Calculated properties

crystal  symmetry  system  expt.  functional  ionization potential [eV]
orthorhombic GaAlS3 (0 1 0)  Cmc2_1  -  -  r2SCAN+rVV10  6.9
α-Li3BN2 (1 0 1)  -  -  -  r2SCAN+rVV10  3.8
rhombohedral Al2SeS2 (0001)  R-3m  -  -  r2SCAN+rVV10  6.6
Cs2PdBr4  P42/mnm  (101) surface  -  r2SCAN+rVV10  5.6
trigonal KNa3Th2P4 (0001)  P-3m1  -  -  r2SCAN+rVV10  2.4
triclinic MgMoO3 (0 0 1)  P-1  -  -  r2SCAN  2.6
CdTeO4  P2/c  (010) surface  -  r2SCAN+rVV10  7.4
TlAg2AuTe2  C2/m  (001) surface  -  r2SCAN+rVV10  3.9
orthorhombic BeCN2 (1 1 0)  Cmc2_1  -  -  r2SCAN+rVV10  5.9
monoclinic OsPS (1 0 0)  P2_1/c  -  -  r2SCAN  5.3
hexagonal BaCuSb (10-10)  P6_3/mmc  -  -  r2SCAN  3.4
trigonal SrInGeH (11-20)  P3m1  -  -  r2SCAN+rVV10  4.2
trigonal Cs2CaHf11N16 (0001)  P-3m1  -  -  r2SCAN  2.2
trigonal PbPt2O6 (0001)  P-31m  -  -  r2SCAN+rVV10  7.3
monoclinic Tl3AlF6 (0 0 1)  C2/m  -  -  r2SCAN+rVV10  6.3
AcAlN2  P4/nmm  (001) surface  -  r2SCAN+rVV10  2.5
Ca(OH)2  P-3m1  (0001) surface  -  r2SCAN+rVV10  5.1
triclinic RhTaF8 (0 0 1)  P-1  -  -  r2SCAN+rVV10  8.1
AgBiCl6  C2  (001) surface  -  vdW-DF3-opt2  7.6
rhombohedral CeNH (0001)  R-3m  -  -  r2SCAN+rVV10  4.8
alpha-MgCl2  R-3m  (0001) surface  -  r2SCAN+rVV10  8.5
orthorhombic BaSnS3 (0 1 1)  Pnma  -  -  r2SCAN+rVV10  5.6
Cs2Cd2O3  P21/m  (001) surface  -  r2SCAN+rVV10  2.9
Hf7Ti4N12  R-3m  (0001) surface  -  r2SCAN  6.5
PbF2  Fm-3m  (111) surface  -  r2SCAN+rVV10  6.7
trigonal ScGaS3 (0001)  P-3m1  -  -  r2SCAN+rVV10  5.3
orthorhombic Cu2CdI4 (0 0 1)  I222  -  -  optB86b-vdW  5.4
monoclinic Na2CoIrS4 (1 1 1)  P2/m  nonmagnetic calculation  -  r2SCAN+rVV10  4.5
CdAlAsSe  R3m  (11-20) surface  -  r2SCAN+rVV10  5.8
LiYTe2  P-3m1  (0001) surface  -  r2SCAN+rVV10  3.8
rhombohedral Rb2ThB6O12 (0001)  R-3  -  -  r2SCAN+rVV10  6.2
hexagonal MgO (10-10)  P6_3/mmc  -  MgO (Fm-3m): ionisation energy = 6.7 eV (MIES)  r2SCAN  5.0